DFT results

Within rev-vdW-DF2, Ir(CH₃C(O)CHC(CH₂)O)(CO)₂(ads) on IrAl(110) (Al/Ir termination) is found to have a shortest Ir–Al bond length between adsorbate and surface of 2.43 Å, a minimum Ir-Ir bond length between adsorbate and surface of 2.66 Å, a shortest C–Ir bond length between adsorbate and surface of 2.04 Å, a shortest C–Al bond length between adsorbate and surface of 2.51 Å, a shortest O–Al bond length between adsorbate and surface of 1.85 Å and a longest C–C bond in the adsorbed species of 1.50 Å.